Calculated properties

* thallium yttrium uranium selenide (Tl₃Y₂USe₆) (C2/m, No. 12): r²SCAN+rVV10 shifted to the HSE06 gap refractive index at long wavelengths 2.74, electronic permittivity 7.51, refractive index at 589 nm 2.64, birefringence at long wavelengths 0.034, birefringence at 589 nm 0.488, onset of direct absorption at 1 per μm 1.61 eV
* CsV(PO4)2 (C2/m): hybrid DFT (HSE06) calculated least direct gap 2.31 eV, calculated band gap with spin-orbit coupling 2.28 eV
* FHoS (P4/nmm, No. 129): DFT (r2SCAN) mean Bader charge (Ho) 2.11 e, mean Bader charge (S) -1.28 e, mean Bader charge (F) -0.84 e
* Y3SbP2 (P-3m1): DFT (r2SCAN) elastic constant (C11) 140 GPa, elastic constant (C12) 40.7 GPa, elastic constant (C13) 55.9 GPa, elastic constant (C33) 139 GPa, elastic constant (C44) 67.7 GPa, elastic constant (C14) 17.9 GPa
* cesium magnesium rhodium chloride (CsMgRhCl₆) (P312, No. 149): r²SCAN+rVV10 hole mass (in the ab plane) 11 m_e, hole mass (along c) 20 m_e
* I₂S₂Zr (P1̄, No. 2): r²SCAN+rVV10 hole mass (at 18° from [1−1−1]) 1.0 m_e, hole mass (at 25° from [1−11]) 1.9 m_e, hole mass (at 19° from [11−1]) 11 m_e
* lanthanum platinum boride (La₃Pt₇B₂) (R3̄m, No. 166): DFT (r2SCAN) states at the Fermi level 0.37 per eV per atom
* Sr-Au-Zn compound SrAu₃Zn (I4mm, No. 107): DFT (r2SCAN) resistivity times mean free path along worst axis 20.5 ×10⁻¹⁶ Ω m²